- BeNaP (#129): DFT (PBEsol) directional harmonic mean hole mass ⟨1/m_h*⟩⁻¹ 0.359 mₑ, VRH shear modulus G 38.40 GPa, modulus of elasticity (Hill average) 93.15 GPa, elastic modulus C11 138.3 GPa, elastic modulus C12 22.88 GPa
- GeSSe (#9): DFT (r2SCAN) (remark: doubtful) directional harmonic mean hole mass ⟨1/m_h*⟩⁻¹ 0.947 mₑ
- Pt2Sn2S7Te (#8): DFT-LDA directional harmonic mean hole mass ⟨1/m_h*⟩⁻¹ 0.384 mₑ
- BaSr2NiS4 (C2/c): hybrid DFT (HSE06) (remark: not the ground state) directional harmonic mean hole mass ⟨1/m_h*⟩⁻¹ 0.641 mₑ, maximum local spin moment 1.499 μ_B
- CdRa2SeO6 (#225): hybrid DFT (HSE06) (remark: doubtful) directional harmonic mean hole mass ⟨1/m_h*⟩⁻¹ 2.182 mₑ
- CuAcF6 (#12): DFT (PBEsol) (remark: doubtful) directional harmonic mean hole mass ⟨1/m_h*⟩⁻¹ 2.206 mₑ
- BaSrAuP (F-43m): EV93 directional harmonic mean hole mass ⟨1/m_h*⟩⁻¹ 0.270 mₑ
- CaLiAs (#187): DFT-LDA (remark: doubtful: the gap is so narrow that the bands may be inverted) directional harmonic mean hole mass ⟨1/m_h*⟩⁻¹ 0.726 mₑ
- Al2Ga3TlN6 (#156): HLE17 directional harmonic mean hole mass ⟨1/m_h*⟩⁻¹ 0.584 mₑ
- ZrSeH2 (#160): DFT (r2SCAN) directional harmonic mean hole mass ⟨1/m_h*⟩⁻¹ 2.784 mₑ
- SnZrICl5 (P1): DFT (PBEsol) directional harmonic mean hole mass ⟨1/m_h*⟩⁻¹ 1.213 mₑ, VRH shear modulus G 7.24 GPa, modulus of elasticity (Hill average) 18.14 GPa, maximum zone-centre vibrational frequency of the computational cell 325.7 cm-1, ΔH_mix relative to SnZrCl6 (R-3) and SnZrI6 (R-3) 4.731 meV per atom, ν_H 0.252
- ordered Hf0.25Zr0.75O2 (#10): GAM directional harmonic mean hole mass ⟨1/m_h*⟩⁻¹ 2.148 mₑ, VRH shear modulus G 96.15 GPa, modulus of elasticity (Hill average) 246.9 GPa, ν_H 0.284, longitudinal sound velocity v_l (polycrystalline) 7.199 km s⁻¹